Simulation summary

We ran HSE06 hybrid DFT on orthorhombic YLuZrP3 (Cmcm) and found that its DOS near EF (about ±0.4 eV) is 0.220 states/eV per atom, its highest Γ-point phonon frequency of the simulation cell is 338.5 cm-1 and its energy of mixing ΔE_mix (reference states: Y2ZrP3 and Lu2ZrP3, both in space group I4/mmm) is 2.386 meV per atom.
We ran HSE06 hybrid DFT on orthorhombic La2Sn3SiSb2 (Fmmm) (remark: doubtful) and found that its DOS near EF (about ±0.4 eV) is 0.493 states/eV per atom.
When rhombohedral Sc2SiTe (R-3m) is calculated with DFT (PBEsol) (remark: doubtful: it relaxed to a cell whose proportions differ from the given one's by over 8%), the DOS near EF (about ±0.4 eV) is 0.274 states/eV per atom.
When trigonal Ti2Mo2Se5Te3 (P3m1) (on the lattice of W2Mo2Se5Te3) is calculated with rVV10, the DOS near EF (about ±0.4 eV) is 0.484 states/eV per atom.
We ran DFT (PBEsol) on monoclinic Mg6Ga3Si2Ge (C2) and found that its DOS near EF (about ±0.4 eV) is 0.233 states/eV per atom.
When pyrite-type PtSb2 (Pa-3) (-1.5% biaxial strain in the (001) plane) is calculated with r2SCAN meta-GGA, the DOS near EF (about ±0.4 eV) is 0.128 states/eV per atom, the strain-induced change in total energy is 9.102 meV per atom and the half-trace of the in-plane stress tensor (compression negative) is -4.392 GPa.
We ran DFT-LDA on cubic Ni3PdIn8 (Pm-3m) (remark: doubtful) and found that its DOS near EF (about ±0.4 eV) is 0.377 states/eV per atom.
We ran r2SCAN+D3(BJ) on Hf2Zr2S5Te3 (Pm) and found that its DOS near EF (about ±0.4 eV) is 0.151 states/eV per atom.
When monoclinic FeTaSe3 (P2_1/m) is calculated with r2SCAN+D3(BJ) (remark: not the ground state), the DOS near EF (about ±0.4 eV) is 0.374 states/eV per atom, the spin polarisation of the electronic states near the Fermi level is -59.72 %, the highest Γ-point phonon frequency of the simulation cell is 312.3 cm-1 and the maximum spin magnetic moment on a single atom is 2.984 μ_B.
When monoclinic Sc6AlGaSi4 (C2/m) (-0.8% biaxial strain in the (001) plane) is calculated with DFT-LDA, the DOS near EF (about ±0.4 eV) is 0.571 states/eV per atom.
When orthorhombic MgLaPdSi2 (F222) is calculated with r2SCAN meta-GGA, the DOS near EF (about ±0.4 eV) is 0.259 states/eV per atom.
When Pt8Pd3Au (C2/m) is calculated with DFT (PBEsol), the DOS near EF (about ±0.4 eV) is 1.448 states/eV per atom, the G_VRH is 65.54 GPa, the Hill-averaged Young's modulus is 181.2 GPa, the highest Γ-point phonon frequency of the simulation cell is 215.8 cm-1, the energy of mixing ΔE_mix (reference states: Pt2Pd and Pt2Au, both in space group I4/mmm) is -1.260 meV per atom and the Poisson's ratio νH in the Hill approximation is 0.382.
When hexagonal NbCuAg (P6_3/mmc) is calculated with BLYP, the DOS near EF (about ±0.4 eV) is 0.396 states/eV per atom.
We ran rVV10 on monoclinic Hf2Te3Se (Cm) and found that its DOS near EF (about ±0.4 eV) is 0.239 states/eV per atom and its energy of mixing ΔE_mix (reference states: HfSe2 and HfTe2, both in space group P-3m1) is 6.654 meV per atom.
When monoclinic NiPt5Cu4Ga2 (C2/m) (at 12 GPa) is calculated with optB86b-vdW, the DOS near EF (about ±0.4 eV) is 0.409 states/eV per atom.
When Pt2SSeTe2 (Cm) is calculated with DFT (PBEsol), the DOS near EF (about ±0.4 eV) is 0.324 states/eV per atom.
We ran DFT (PBEsol) on NiSi2 (Fm-3m) and found that its DOS near EF (about ±0.4 eV) is 0.277 states/eV per atom.
We ran HSE06 hybrid DFT on orthorhombic FeNiCo2Ge8 (Immm) and found that its DOS near EF (about ±0.4 eV) is 0.258 states/eV per atom, its G_VRH is 52.56 GPa, its Hill-averaged Young's modulus is 137.7 GPa, its highest Γ-point phonon frequency of the simulation cell is 378.8 cm-1, its Poisson's ratio νH in the Hill approximation is 0.310 and its isotropic aggregate VP is 5.282 km/s.
When orthorhombic SrNiAuZn2 (Cmcm) is calculated with BLYP, the DOS near EF (about ±0.4 eV) is 0.519 states/eV per atom and the highest Γ-point phonon frequency of the simulation cell is 214.1 cm-1.
When orthorhombic MgHfCuZn (Imm2) is calculated with AM05, the DOS near EF (about ±0.4 eV) is 0.366 states/eV per atom.
We ran mBEEF on monoclinic Ag3Cd2BiO6 (C2/m) (-3% biaxial strain in the (010) plane) and found that its DOS near EF (about ±0.4 eV) is 0.183 states/eV per atom, its strain-induced change in total energy is 18.95 meV per atom and its half-trace of the in-plane stress tensor (compression negative) is -6.316 GPa.
We ran HSE03 on Pd4Al3In5 (P-43m) and found that its DOS near EF (about ±0.4 eV) is 0.355 states/eV per atom.
We ran HSE06 hybrid DFT on trigonal MoSi5Ge6 (P3m1) and found that its DOS near EF (about ±0.4 eV) is 0.207 states/eV per atom.
We ran DFT (PBEsol) on tetragonal Ti3NbPdPt (I4/mmm) and found that its DOS near EF (about ±0.4 eV) is 1.151 states/eV per atom and its highest Γ-point phonon frequency of the simulation cell is 280.2 cm-1.
We ran r2SCAN meta-GGA on Bi8Pd3Rh (C2/m) and found that its DOS near EF (about ±0.4 eV) is 0.374 states/eV per atom and its highest Γ-point phonon frequency of the simulation cell is 112.1 cm-1.
When trigonal SnSi5C4Ge2 (P3m1) is calculated with SCAN, the DOS near EF (about ±0.4 eV) is 0.129 states/eV per atom.
When cubic V4SiS8 (F-43m) is calculated with r2SCAN meta-GGA, the DOS near EF (about ±0.4 eV) is 0.266 states/eV per atom, the spin polarisation of the electronic states near the Fermi level is -80.68 % and the maximum spin magnetic moment on a single atom is 0.973 μ_B.
When Ti4Co7Ni (P2/m) (at 10 GPa) is calculated with r2SCAN meta-GGA, the DOS near EF (about ±0.4 eV) is 1.239 states/eV per atom.
We ran WC on monoclinic Hf3MoSi2 (P2/m) (remark: doubtful: the average over energy may be far from the value at the Fermi level itself, and can even change the other way) and found that its DOS near EF (about ±0.4 eV) is 0.580 states/eV per atom.
We ran HSE06 hybrid DFT on tetragonal NbMoW2 (P4/mmm) and found that its DOS near EF (about ±0.4 eV) is 0.320 states/eV per atom, its highest Γ-point phonon frequency of the simulation cell is 278.3 cm-1 and its energy of mixing ΔE_mix (reference states: NbW3 and NbMo3, both in space group P4/mmm) is 17.81 meV per atom.
When tetragonal Zr8CoNi3 (P422) is calculated with LAK, the DOS near EF (about ±0.4 eV) is 1.056 states/eV per atom.
We ran r2SCAN meta-GGA on tetragonal Pt2PdAl (P4/mbm) and found that its DOS near EF (about ±0.4 eV) is 0.572 states/eV per atom.